Computed values

Crystal, Space group, System, Method, Remark, Result
α-cristobalite SiO2(101) at a coverage of 4.9 NH2 nm⁻², -, "band of the Si-N stretch of NH2 bonded to Si (3 modes per cell) at the reacting site before the step N-H* + Hf(NEtMe)4 → N-Hf(NEtMe)3* + HNEtMe, slab model with a cell area of 1.6 nm²", GGA-PBEsol, such values missed their lab check in r2SCAN+rVV10; one of several forms of this termination, intensity-weighted average harmonic wavenumber 868 1/cm
"heavily germanium-doped AlSb (F-43m, 1.1×10²¹ dopant atoms/cm³ on 6.25% of the aluminum sites)", -, "ordered doping with neutral centers, lattice parameters constrained to undoped r2SCAN+rVV10 values, excluding spin-orbit coupling", TASK on r2SCAN geometries, not checked against measurements, percentage contribution of germanium to the conduction band minimum (CBM) 6.9 %; minority-spin CBM minus majority-spin CBM 0.060 eV
"Ge(110), with one H on each top Ge atom", -, "etch step (*Ge)(*GeH)2GeH → the surface without it + GeH2(g) (GeH2 leaving, with its neighbour's H), 1.36 nm² cell", HSE06-D3(BJ)//r2SCAN+rVV10, r2SCAN+rVV10 missed its lab check on barriers; for the first to leave a perfect terrace; the products lie above the transition state; the saddle covers only part of the step, "activation energy 2.66 eV; largest forward energy span between any two states of the reaction profile, including desorption 5.03 eV"
short-circuited TiN(111)/ZrO2(001)/TiN(111) capacitor with a polar Pca2_1 film and Ti-terminated electrodes, -, "8 cation planes thick, rock-salt TiN strained to fit the film, abrupt single-domain model, polarization counted from cubic fluorite, with 1/2 O added for each outermost cation at its top interface", PBEsol on r2SCAN+rVV10 geometries, not checked against measurements, "energy asymmetry between the polar states, E(P_up) − E(P_down) -0.07 J/m^2"
AlSb (F-43m) with Zn on 3.12% of the Al sites (5.4×10²⁰ cm⁻³), -, "periodic array of neutral dopants, at the undoped r2SCAN+rVV10 lattice, no spin-orbit coupling", TASK on r2SCAN geometries, not checked against measurements, "doping-induced valence band edge shift (aligned at the host cores) 0.100 eV; spectral weight retained by the valence band edge 96 %; proportion of the VBM wavefunction residing on Zn 1.7 %; shift of the conduction band minimum on doping, referenced to the host atomic cores 0.056 eV; retained spectral weight at the conduction band minimum (CBM) 99 %; percentage contribution of zinc to the conduction band minimum (CBM) 0.8 %"
bare MgO (100) substrate, -, "surface Mg atom (bonded to 5 O; 2.2 Å below the adsorbate-free surface's top heavy atom) beside intact adsorbed SiHCl3, at a coverage of 0.71/nm²", PBEsol ΔSCF on r2SCAN+rVV10 geometries, "its lab check passed, but had no case like this; a bond of the surface opens", Mg 2p3/2 chemical shift referenced to the substrate's own Mg 2p3/2 line 0.45 eV
the gas-phase ligand exchange TiH2CpCl + SiH4 → TiH3Cp + SiH3Cl, -, -, collision-limit rate theory on PW6B95-D3(BJ)//ωB97X-D3(BJ), "not checked against measurements; no saddle was found, and the real rate may be far lower; one step's saddle wasn't found in DFT", log10 of an upper limit on the rate constant (cm³ molecule⁻¹ s⁻¹) at 100 °C in the high-pressure limit -26.8; log10 of an upper limit on the rate constant (cm³ molecule⁻¹ s⁻¹) at 200 °C in the high-pressure limit -22.8; log10 of an upper limit on the rate constant (cm³ molecule⁻¹ s⁻¹) at 300 °C in the high-pressure limit -20.2; log10 of an upper limit on the rate constant (cm³ molecule⁻¹ s⁻¹) at 400 °C in the high-pressure limit -18.3
cubic ordered Ga0.75Al0.25P, P-43m, "Ag_Ga, alloy with ordered site occupancies", HSE, less sure for a partly filled d or f shell, acceptor ionization energy (1-/0) 0.58 eV; (1-/0) CTL below the CBM 1.71 eV; (2-/1-) CTL above the VBM 1.01 eV; (2-/1-) CTL below the CBM 1.28 eV
vacuum-separated Hf0.5Zr0.5O2 (001) slab containing 6 cation layers and constructed from the monoclinic structure (space group P21/c), -, "Hf and Zr on alternating planes, 2×1 lateral cell, bare faces, 1 Zn_Hf + 1 V_O in each 53 Å² cell, dopants in the first subsurface cation plane of the face that had the lower vacuum level prior to doping", r2SCAN+rVV10, not checked against measurements, E_sol relative to wurtzite ZnO (taken up) and monoclinic HfO2 (given off) 0.997 eV per Zn; Δ(ΔE_vac) on doping (higher minus lower vacuum-level face of the undoped film) -0.51 eV
"amorphous mixed oxide of indium, gallium and zinc in the atomic proportions 5:1:3", -, "In atom (bonded to 5 O; 3.41 Å from the defect) at an O vacancy holding two H (charge 0; as two H on metals; the missing O was bonded to 2 In, 1 Ga and 1 Zn; nearest metals Zn at 2.1 Å, Ga at 2.1 Å, In at 2.2 Å, In at 2.3 Å and In at 3.4 Å)", HSE06 on r2SCAN geometries, "such values missed their lab check, which had only other elements; a learned potential made the glass", C_Q(¹¹⁵In) 184 MHz
reaction Zr(MeCp)2(CH3)* → Zr(MeCp)(CH3)* + (MeCp)* on Al-terminated D023-ZrAl3(110), -, -, RPBE//rev-vdW-DF2, "the barrier may be far too high, as the path may not begin at the reactant's lowest pose; an earlier saddle may be higher", forward activation barrier from the adsorbed reactant 1.06 eV
TiRuP, P-62m, "(10-11) top surface, current along [-12-10], single crystal with fully diffuse surfaces", RPBE + a Boltzmann size-effect model, not checked against measurements; its bulk resistivity comes from a calculation that missed its lab check; the phonons aren't converged; the lattice has imaginary phonons at 295 K in one or more functionals; the mean free path is too short for Boltzmann transport to be reliable, thin-film resistivity at 295 K and 5 nm thickness 834 μΩ-cm; thin-film resistivity at 295 K and 10 nm thickness 816 μΩ-cm; thin-film resistivity at 295 K and 20 nm thickness 808 μΩ-cm
HCOOH(ads) → HCOO(ads) + H(ads) on Ru(0001) at a Cl precoverage of 5.9 nm⁻², -, periodic surface cell of 1.02 square nanometres, rev-vdW-DF2, this method missed its lab check on clean surfaces' barriers; any barrier to entering the layer is left out, transition-state energy referenced to the vapor-phase reactant -0.46 eV
"fluorinated rutile GeO2(110), with 5.6 terminal F and 5.6 bridging F per nm²", -, "etch step *GeF + HF(g) → *GeF-F + H (on 1 O) (HF splitting its H-F bond), 1.07 nm² cell", r2SCAN+rVV10, sensitive to the slab's thickness, slab HOMO energy vs. vacuum before the reaction step -9.76 eV; pre-reaction lowest unoccupied energy level of the slab with respect to vacuum -7.01 eV
interstitial H near the interface of Si3N4 on Si(111), -, "0.3 Å into the Si from interface 1, bonded to 1 N at charge +1, bonded to 1 Si at charge -1", r²SCAN, one site in one model; one charge is only metastable; its depth differs with its charge; the same calculation in HSE06 missed its lab check, "E_t − E_v (+1/0), Si 1.23 eV; E_t − E_v (+1/-1), Si 1.15 eV"
4H-SiC, -, "Cl_C-F_i associate, 4H polytype, charge +1, spin 1/2, on the hexagonal site of C, about C1 symmetry, nucleus: Si with 4 C at 1.88 to 1.90 Å and 1 Si at 2.63 Å, 2.63 Å from the atom with the most spin", HSE, "rough, as it's sensitive to the k-mesh; the isotropic part lacks core polarization", ²⁹Si HFC A_xx (principal value of smallest magnitude) -33.5 MHz; median-magnitude eigenvalue of A(²⁹Si) -33.8 MHz; silicon-29 hyperfine interaction along the principal axis of strongest coupling -37.6 MHz
amorphous In2O3 (a-In2O3), -, "O atom (bonded to 4 In; 3.72 Å from the defect) at interstitial H (charge -1; as a hydroxyl; nearest metals In at 2.7 Å, In at 2.8 Å, In at 2.9 Å, In at 3.2 Å and In at 3.7 Å)", LAK on r2SCAN geometries, "such values missed their lab check; a learned potential made the glass; metals trap two of the electrons, and in HSE06 such forms are almost never as stable as charge +1", electric quadrupole coupling constant C_Q of the O-17 nucleus 1.86 MHz
(111) face of bare aluminum, -, "ordered monolayer of the sulfonic acid C8H18O3S (R-SO3H → RSO3* + ½ H2, R = octyl), molecules packed at 4.84 per nm², 1 to a cell", BEEF-vdW on rev-vdW-DF2 geometries, not checked against measurements; a thicker slab binds a little more weakly, "per-molecule reaction energy ΔE_r (from the uncoated surface and gaseous reactant, ΔE_r < 0 favorable) -2.21 eV"
CH2OH/Rh(111) with 1.9 acac nm⁻² preadsorbed, -, "1.57 nm² cell, acac: acetylacetonate", RPBE//rev-vdW-DF2, the same calculation in rev-vdW-DF2 missed its lab check on clean surfaces; the clean surface's cell may differ in width, change in adsorption energy relative to the clean surface (positive = weaker binding) 0.17 eV
wurtzite GaN, -, "Fe_Ga-Be_i associate, most stable configuration of each charge state", DD-r2SCAN, not checked against measurements, "lowest principal elastic dipole moment at charge 0 (positive sign: defect expands the lattice) 8.9 eV; middle principal value of the elastic dipole tensor P_ij at q = 0 (positive = expands the crystal) 14.1 eV; P_1 in the 0 charge state (elastic dipole principal values ordered P_1 ≥ P_2 ≥ P_3, positive for dilatation of the crystal) 18.3 eV"
gas-phase dissociative ionization e⁻ + SnH3(hmds) → SnH2(hmds)⁺ + H + 2 e⁻, -, hmds: bis(trimethylsilyl)amido, ωB97M-V//ωB97X-D3(BJ), not checked against measurements, "E_th (thermochemical, 0 K) 9.61 eV"
MoN, Pnma, "Br trapped at a vacancy of N, Br next to 6 Mo and 8 N, including the vacancy's formation, Br taken from Br2 gas, removed N referred to the pure element", PBEsol on rescaled r2SCAN geometries, "not checked against measurements; the defect's cell may have distorted, which slightly raises its energy", E_sol (no ZPE) 6.22 eV; solution energy including r2SCAN zero-point energy 6.27 eV
bare α-Al2O3(0001), -, "surface Al atom (bonded to 3 O, and to Cl of the adsorbate; 0.4 Å above the adsorbate-free surface's top heavy atom; Al-O 1.72 to 1.75 Å, Al-adsorbate Cl 2.28 Å; one of 3 alike) beside the adsorbed product of the step SiCl3* → SiCl2* + Cl* (earlier: Si2Cl6 dissociates at its bond to SiCl3; SiCl3 = trichlorosilyl), coverage 0.73 per nm²", HSE06 ΔSCF on r2SCAN+rVV10 geometries, "its lab check passed, but had no case like this; its calibration, in a metal, may not carry over; the product may have lower forms", "Al 2p3/2 core ionization energy (relative to the vacuum level of the surface with no adsorbate, calibrated using one experimental peak) 78.37 eV"
antiparallel bilayer of H-WTe2 on GaS in AbbA CbC stacking, -, "stacking notation starts at the bottom, capitals mark anions, common in-plane lattice imposed on the layers", r2SCAN+rVV10, not checked against measurements, VBM energy at K with the top-side vacuum level set to zero -4.901 eV; fraction of the VBM probability density in layer 1 from the bottom 0.00 %; fraction of the VBM probability density in layer 2 from the bottom 100 %; vacuum-aligned CBM at K (top-side vacuum reference) -3.791 eV; share of the CBM partial charge density in layer 1 from the bottom 0.00 %; share of the CBM partial charge density in layer 2 from the bottom 100 %